First-principles data

Compound  Case  Method  Remark  Result
gaseous Rh(allyl)(CO)3⁺  doublet, cation of: (allyl)tricarbonylrhodium  ωB97X-D3(BJ)  -  shortest Rh–C bond length (central atom to ligand) 2.008 Å; longest Rh–C distance from the central atom to a ligand 2.213 Å; minimum C-Rh-C angle 95 degrees; largest ∠C–Rh–C 100 degrees; smallest C-Rh-allyl angle 100 degrees; largest C-Rh-allyl angle 128 degrees
gaseous Rh(allyl)3  -  PBE0-D3(BJ)  -  shortest Rh-C bond in the coordination sphere of the central atom 2.123 Å; longest Rh–C coordination distance at the Rh center 2.214 Å; partial charge on the central Rh from IAO population analysis 0.80 e; q_Bader(Rh), central atom 0.53 e
gaseous RhCp(CO)(OH2)⁻  doublet, in loosely held pieces, anion of: aqua(carbonyl)(cyclopentadienyl)rhodium  ωB97X-D3(BJ)  -  shortest Rh–C distance 1.804 Å
gaseous Rh(MeCp)(C2H4)2  name: bis(ethylene)(methylcyclopentadienyl)rhodium  ωB97X-D3(BJ)  -  shortest Rh–C bond length (central atom to ligand) 2.103 Å; longest Rh–C distance from the central atom to a ligand 2.269 Å; C2H4-Rh-C2H4 angle 96 degrees; C2H4-Rh-MeCp angle 132 degrees
gaseous Rh(allyl)(CO)2  -  PBE0-D3(BJ)  -  shortest Rh-C bond in the coordination sphere of the central atom 1.874 Å; longest Rh–C coordination distance at the Rh center 2.178 Å; partial charge on the central Rh from IAO population analysis 0.37 e; q_Bader(Rh), central atom 0.41 e
gaseous RhCp(CO)  name: carbonyl(cyclopentadienyl)rhodium  ωB97X-D3(BJ)  a ground state's spin is unsure  shortest Rh–C bond length (central atom to ligand) 1.848 Å; longest Rh–C distance from the central atom to a ligand 2.308 Å; C–Rh–Cg angle (Cg = Cp ring centroid) 136 degrees
gaseous RhCp(thf)⁻  quartet, in loosely held pieces, anion of: (cyclopentadienyl)(tetrahydrofuran)rhodium  ωB97X-D3(BJ)  a ground state's spin is unsure  shortest Rh–C distance 2.332 Å; r(Rh-O) 5.690 Å
gaseous RhCp(CO)⁻  doublet, anion of: carbonyl(cyclopentadienyl)rhodium  ωB97X-D3(BJ)  -  shortest Rh–C bond length (central atom to ligand) 1.803 Å; longest Rh–C distance from the central atom to a ligand 2.381 Å; C–Rh–Cg angle (Cg = Cp ring centroid) 152 degrees
gaseous Rh(EtCp)(C2H4)2  -  PBE0-D3(BJ)  -  shortest Rh-C bond in the coordination sphere of the central atom 2.105 Å; longest Rh–C coordination distance at the Rh center 2.280 Å; partial charge on the central Rh from IAO population analysis 0.76 e; q_Bader(Rh), central atom 0.51 e